Simulation summary

Task: estimate the transition-state theory on r2SCAN+rVV10 result for the reaction EtOH → C2H5O* + H* (by C-H scission; EtOH = ethanol) on bare Mo(110) (1.12 nm² cell, gas at 10 Pa) (remark: this method missed its lab check on sticking probabilities; with estimated vibrations).
Answer: log10 of the forward prefactor in s⁻¹ at 250 °C, with the adsorbed state as the initial state 13.0 and log10 k_fwd (k_fwd in s⁻¹, adsorbed reactant) at 250 °C 7.8

Task: estimate the transition-state theory on CCSD(T)//PBE0-D3(BJ) result for the gas-phase reaction SiH2(NHtBu)2 + HF → SiHF(NHtBu)2 + H2 (remark: not checked against measurements; the barrier from the reactants' complex may be much higher).
Answer: log10 of the effective first-order rate constant in s⁻¹ for 100 Pa of coreactant at 200 °C -10.5, log10 of the effective first-order rate constant in s⁻¹ for 100 Pa of coreactant at 300 °C -8.2 and log10 of the effective first-order rate constant in s⁻¹ for 100 Pa of coreactant at 400 °C -6.6

Q: What does transition-state theory on r2SCAN+rVV10 with PBEsol's prefactor give for a single Rh adatom on Rh(111) under 1.5% of biaxial compression (remark: not checked against measurements; the slab's magnetism may be an artefact)?
A: The hopping rate per path in the easiest direction at 25 °C is 2.5e+10 s⁻¹ and the hopping rate per path in the easiest direction at 100 °C is 5.9e+10 s⁻¹.

Task: estimate the rev-vdW-DF2 result for the surface reaction SiH2CH3(ad) → CH3(ad) + SiH2(ad) on Si-terminated TiSi2(021) (C49 phase, axis order a < c < b) (remark: this method missed its lab check).
Answer: intrinsic activation energy of the surface step, from the adsorbed reactant 1.37 eV